Task: estimate the r2SCAN with hybrid band edges result for an a-La0.8Ga0.2O1.5/4H-SiC gate stack (remark: a learned potential made the glass).
Answer: ΔEv (hole barrier) 1.875 eV

Task: estimate the r2SCAN with HSE06 band edges result for the interface between crystalline Zr3WN4 and a-HfO2, with 4.5 O/nm² at the interface (remark: a learned potential made the glass; doubtful).
Answer: p-type barrier height 3.533 eV

Task: estimate the r2SCAN with HSE06 band edges result for the interface between crystalline Zr3MoN4 and a-ZrO2, with 7 O/nm² at the interface (remark: a learned potential made the glass; doubtful).
Answer: p-type barrier height 3.313 eV

Task: estimate the r2SCAN with HSE06 band edges result for the interface between LaRh and a-ZrO2 (remark: a learned potential made the glass; doubtful).
Answer: p-type barrier height 4.322 eV

Q: What does r2SCAN with hybrid band edges give for an a-Al0.7Si0.3O0.66N0.66/GaN gate stack (remark: a learned potential made the glass)?
A: The ΔEv (hole barrier) is 0.245 eV.

Task: estimate the r2SCAN with HSE06 band edges result for the interface between crystalline Au3Ta and a-HfO2, with 2 O/nm² at the interface (remark: a learned potential made the glass; doubtful).
Answer: p-type barrier height 3.238 eV

Task: estimate the r2SCAN with hybrid band edges result for amorphous Ba0.6Ti0.4O1.4 on GaN (remark: a learned potential made the glass).
Answer: ΔEv (hole barrier) 0.675 eV

Task: estimate the r2SCAN with hybrid band edges result for an a-Pr0.8Al0.2O1.5/4H-SiC gate stack (remark: a learned potential made the glass; 4f levels left out).
Answer: ΔEv (hole barrier) 1.923 eV

Q: What does r2SCAN with hybrid band edges give for amorphous In0.7Lu0.3O0.91N0.39 on GaN (remark: a learned potential made the glass)?
A: The ΔEv (hole barrier) is 0.148 eV.

Q: What does r2SCAN with HSE06 band edges give for the interface between crystalline Hf3Ta and a-Al2O3, with 7 O/nm² at the interface (remark: a learned potential made the glass; doubtful)?
A: The p-type barrier height is 4.824 eV.

Task: estimate the r2SCAN with HSE06 band edges result for the interface between largely disordered Lu3Ir and a-HfSiO4, with 2 O/nm² at the interface (remark: a learned potential made the glass; doubtful).
Answer: p-type barrier height 5.032 eV

Q: What does r2SCAN with HSE06 band edges give for crystalline HfAlC2 on amorphous Al2O3 with 2 O/nm² between them (remark: a learned potential made the glass; doubtful)?
A: The p-type barrier height is 4.981 eV.

Task: estimate the r2SCAN with HSE06 band edges result for Hf3Pd on amorphous SiO2 (remark: a learned potential made the glass; doubtful).
Answer: p-type barrier height 5.60 eV

Task: estimate the r2SCAN with hybrid band edges result for an a-La0.6Be0.4O1.3/GaN gate stack (remark: a learned potential made the glass).
Answer: ΔEv (hole barrier) 0.847 eV

Task: estimate the r2SCAN with HSE06 band edges result for the interface between crystalline CrMo and a-Al2O3, with 2 O/nm² at the interface (remark: a learned potential made the glass; doubtful).
Answer: p-type barrier height 4.179 eV

Q: What does r2SCAN with hybrid band edges give for an a-Ga0.6Y0.4O1.5/GaN gate stack (remark: a learned potential made the glass)?
A: The ΔEv (hole barrier) is 1.271 eV.

Q: What does r2SCAN with HSE06 band edges give for the interface between crystalline W3Ni and a-HfO2, with 7 O/nm² at the interface (remark: a learned potential made the glass; doubtful)?
A: The p-type barrier height is 3.489 eV.

Q: What does r2SCAN with HSE06 band edges give for the interface between crystalline Mo3Hf and a-HfO2 (remark: a learned potential made the glass; doubtful)?
A: The p-type barrier height is 4.029 eV.

Task: estimate the r2SCAN with HSE06 band edges result for crystalline Zr3Pb on amorphous Al2O3 with 2 O/nm² between them (remark: a learned potential made the glass; doubtful).
Answer: p-type barrier height 4.804 eV

Task: estimate the r2SCAN with HSE06 band edges result for the interface between crystalline Zr3Mo and a-HfO2, with 2 O/nm² at the interface (remark: a learned potential made the glass; doubtful).
Answer: p-type barrier height 4.446 eV

Task: estimate the r2SCAN with HSE06 band edges result for Nb3Pt on amorphous ZrO2 (remark: a learned potential made the glass; doubtful).
Answer: p-type barrier height 3.869 eV

Task: estimate the r2SCAN with HSE06 band edges result for the interface between crystalline Pt3Nb and a-ZrO2, with 4.5 O/nm² at the interface (remark: a learned potential made the glass; doubtful).
Answer: p-type barrier height 2.751 eV

Q: What does r2SCAN with hybrid band edges give for an a-Lu0.8Si0.2O0.97N0.42/GaN gate stack (remark: a learned potential made the glass)?
A: The ΔEv (hole barrier) is -0.315 eV.

Q: What does r2SCAN with HSE06 band edges give for the interface between crystalline AlMo and a-Al2O3, with 4.5 O/nm² at the interface (remark: a learned potential made the glass; doubtful)?
A: The p-type barrier height is 4.608 eV.